With r²SCAN, we obtain for Ti2IrAg2 (space group I4/mmm) a mean atomic volume of 16.3 A^3/atom.

Calculations on Sc2Co3Ga (space group P63/mmc) with r²SCAN (remark: the magnetic order is undecided) yield a magnetization M of 0.62 μ_B/atom.

Calculations on β-In2Se3 (space group R-3m) with r²SCAN+rVV10 yield a density of 6.08 g/cm3, a formation energy ΔE$_{cp}$ relative to the most competing phases of 18 meV atom⁻¹ and an atomization energy per atom of 3.32 eV atom⁻¹. In experiments on In2Se3 (hexagonal), the density is 5.8 g/cm³ (298 K). In experiments on In2Se3 (phase not stated), the cohesive energy is 3.05 eV per atom (heats of formation).

Calculations on a (010)-oriented K$_{2}$TiO$_{3}$ surface (space group Cmce) with r²SCAN yield a valence band maximum below the vacuum level of 4.27 eV.

With r²SCAN, we obtain for TiSi$_{17}$N$_{24}$ (space group Pm) a magnetization M of 0.00 μ_B/atom.

Calculations on Ru2PdPt (space group P2/m) with r²SCAN (remark: with spin-orbit coupling) yield a formation energy ΔE$_{cp}$ relative to the most competing phases of 42 meV atom⁻¹.

With r²SCAN, we obtain for NaLi2TaSi4O12 (space group P21) a mean atomic volume of 11.3 A^3/atom.

With r²SCAN, we obtain for Na$_{2}$Pt$_{8}$P (space group Amm2) a density of 13.99 g/cm3, a formation energy ΔE$_{cp}$ relative to the most competing phases of 59 meV atom⁻¹, an atomization energy per atom of 4.97 eV atom⁻¹ and a total density of states (TDOS) at E$_{F}$ of 0.53 per eV per atom.